hexagonal IrGe (P6₃/mmc)
functional: LDA
DOS within ~0.2 eV of E_F: 0.352 states/eV per atom
⟨v_F⟩: 8.470 10⁵ m/s
energy difference ΔE with respect to the Pnma phase: 65.16 meV/atom

tetragonal Ti₄O₅ (I4/m), uniaxial strain ∥ [001]: +3%
functional: GFN1-xTB (tight binding)
DOS within ~0.2 eV of E_F: 2.185 states/eV per atom
E(ε) − E(0): 1.907 meV/atom
σ_uniaxial (tensile > 0): 1.451 GPa

Pd3Sn (Fm-3m), on the lattice of Cu3Sn
functional: BEEF-vdW
DOS within ~0.2 eV of E_F: 0.388 states/eV per atom
⟨v_F⟩: 8.884 10⁵ m/s

tetragonal HgPd₂MgSr (I4̄m2), with the lattice vectors of SrMgPd₂Zn
functional: HSE
DOS within ~0.2 eV of E_F: 0.272 states/eV per atom
G_Hill: 19.81 GPa
VRH Young's modulus: 55.21 GPa
elastic stiffness constant C11: 102.0 GPa
elastic stiffness constant C12: 63.27 GPa
elastic stiffness constant C13: 85.95 GPa

monoclinic CuLi₈ (C2/m)
functional: r²SCAN
DOS within ~0.2 eV of E_F: 0.395 states/eV per atom

trigonal Zn₂Rh₃Sb (P3̄m1), uniaxial [112̄0] strain of -2.4%, laterally clamped
functional: r²SCAN
DOS within ~0.2 eV of E_F: 0.486 states/eV per atom
σ_uniaxial (tensile > 0): -7.251 GPa

Ta4VMn5 (P4/mmm), -1% biaxial strain in the (001) plane
functional: LDA
DOS within ~0.2 eV of E_F: 0.321 states/eV per atom

orthorhombic AgCu₃Zr₂Si₄ (C222)
functional: HSE
DOS within ~0.2 eV of E_F: 0.149 states/eV per atom

orthorhombic Al₄NiPtAgCu (Pmmm)
functional: HSE12s
DOS within ~0.2 eV of E_F: 0.174 states/eV per atom

orthorhombic CuAu₇ (Cmmm)
functional: HISS
remark: doubtful: it relaxed to a cell whose proportions differ from the given one's by over 8%
DOS within ~0.2 eV of E_F: 0.201 states/eV per atom

hexagonal Co₂PbBaO₆ (P6̄m2), ferromagnetic configuration
functional: r²SCAN
DOS within ~0.2 eV of E_F: 0.404 states/eV per atom
spin polarisation near the Fermi level: -99.94 %
largest atomic spin magnetic moment: 0.773 μ_B

Au2CuZn (P4/mmm)
functional: r²SCAN
DOS within ~0.2 eV of E_F: 0.260 states/eV per atom

Hg2Pb2SnSe5 (I4/mmm), at 4 GPa
functional: GGA-PBEsol
DOS within ~0.2 eV of E_F: 0.227 states/eV per atom

tetragonal PdNiPt₅Si₂ (I4̄m2), +0.5% isotropic strain within the (001) plane
functional: r²SCAN
DOS within ~0.2 eV of E_F: 0.637 states/eV per atom
E(ε) − E(0): 0.572 meV/atom
average in-plane normal stress (+ tensile, − compressive): 1.023 GPa

Pd2CuIn (P4/mmm), -2% biaxial strain in the (110) plane
functional: TM
DOS within ~0.2 eV of E_F: 0.214 states/eV per atom
⟨v_F⟩: 6.449 10⁵ m/s

orthorhombic Ag₄Ni (Immm)
functional: optB86b-vdW
DOS within ~0.2 eV of E_F: 0.520 states/eV per atom